Simulation summary

adsorbate-free W (110) facet, surface W atom (bonded to 10 W, and to N of the adsorbate; level with the adsorbate-free surface's top heavy atom; one of 2 alike) beside the adsorbed product of the step N2H4 → NHNH2* + H* (N2H4 dissociates at a bond to H), coverage 0.88 per nm² / RPBE ΔSCF on r2SCAN+rVV10 geometries (remark: its lab check passed, but had no case like this; the product may have lower forms) / W 4f7/2 BE (vs. E$_{F}$, one-point calibration to experiment) 31.22 eV / XPS chemical shift of W 4f7/2 from the substrate component -0.17 eV